DFT results

Cu2MgO4 (space group No. 141) by DFT (r2SCAN) => Cu-site Vzz -17.4 ×10²¹ V/m², asymmetry parameter of the electric field gradient at Cu 0.14, magnitude of e²qQ/h at the Cu site 92.7 MHz, Cu NQR frequency ν_NQR (highest line) 46.5 MHz, Mg-site Vzz -1.16 ×10²¹ V/m², asymmetry parameter of the electric field gradient at Mg 0.00
Ba6Pd2HBr3 (space group No. 12) by r2SCAN+rVV10 => Ba-5d N(EF) per eV per Ba atom 1.01, Pd-4d N(EF) per eV per Pd atom 0.054, H-1s N(EF) per eV per H atom 0.008, Br-4p N(EF) per eV per Br atom 0.068
ZrCuAg (space group No. 187) by DFT (r2SCAN) => hyperbolic window width 0.00 eV, mean imaginary part of the interband dielectric function from 800 to 2500 nm 32
AgFeF4 (space group No. 53) by r2SCAN+U => net magnetization 0.00 μ_B/atom